compound	symmetry	case	theory	remark	result
wurtzite GaN	P6₃mc, no. 186	N on the Ga site, charge +1, spin 1/2, about C3v symmetry, nucleus: Ga with 4 N at 1.87 to 1.96 Å, 3.51 Å from the atom with the most spin, mean of 3 alike	DFT-HSE06	-	⁶⁹Ga quadrupole coupling constant -20.7 MHz; asymmetry of the EFG tensor 0.17; integrated spin magnetization in the atom's Voronoi volume 0.001 electrons; PAW-sphere s spin population of the atom -0.001 electrons; p contribution to the site's PAW-sphere spin magnetisation -0.002 electrons; N_d↑ − N_d↓ in the atom's PAW sphere 0.003 electrons
beta-Ga₂O₃	C2/m, no. 12	missing Ga atom, charge +2, spin 3/2, on the Ga site with 4 O at a mean 1.84 Å, about C1 symmetry, nucleus: Ga with 6 O at 1.85 to 2.22 Å, part of the defect, 3.5 Å from the atom with the most spin	r2SCAN on HSE06 geometries	a lower, rearranged state exists; the state is in doubt; the ground state is unsure	⁶⁹Ga quadrupole coupling constant 32.0 MHz; integrated spin magnetization in the atom's Voronoi volume -0.011 electrons
InGaZnO₄	P2/m, no. 10	W–vacancy defect pair (W_In–V_Zn), Ga and Zn ordered in rows, charge +2, spin 1/2, on the In site with 6 O at a mean 2.19 Å, about C1 symmetry, nucleus: Ga with 4 O at 1.85 to 1.88 Å, 2.54 Å from the atom with the most spin	r2SCAN on HSE06 geometries	not fully relaxed	⁶⁹Ga quadrupole coupling constant 13.4 MHz; integrated spin magnetization in the atom's Voronoi volume -0.005 electrons